First-principles data

* trigonal ZrSn2S4Te2 (space group P-3m1), pressurized to 8 GPa: r2SCAN+rVV10 lattice constant a 3.657 Å, lattice constant c 17.25 Å, density 5.919 g/cm³, mean distance to the nearest neighbour 2.619 Å, shortest distance from S to its first shell of neighbours 2.552 Å, longest distance from S to its first shell of neighbours 2.556 Å
* tetragonal Ga3Zn4CuY2 (space group P-4m2), (100) biaxial strain, ε_∥ = +2%, ε_⊥ = 0: r2SCAN+SOC density of states within about 0.2 eV of the Fermi level 0.332 states/eV per atom, energy relative to the unstrained cell 9.244 meV/atom, mean in-plane stress, positive in tension 3.983 GPa
* Mg2LaNi9 (space group R-3m): LDA (VWN) (remark: doubtful) net moment 0.00 μB per atom
* orthorhombic Al6Co5Mn (space group Cmmm): PET-OMat-S (machine-learned potential) bulk modulus 169 GPa
* trigonal Hg3Zn3S4Te2 (space group P3m1): Stillinger-Weber (force field) bulk modulus 83 GPa
* tetragonal Rh4Cr (space group I4/m), (001) biaxial strain, ε = -1%: PBEsol density of states within about 0.2 eV of the Fermi level 1.105 states/eV per atom, spin polarisation near the Fermi level 11.07 %, largest spin moment on one atom 1.481 μB, energy relative to the unstrained cell 3.655 meV/atom, mean in-plane stress, positive in tension -4.419 GPa
* FeRh2Se4 (space group P-1): r2SCAN largest spin moment on one atom 3.295 μB
* tetragonal Bi2PtPdTm2 (space group P-4m2): PET-OMat-S (machine-learned potential) bulk modulus 85 GPa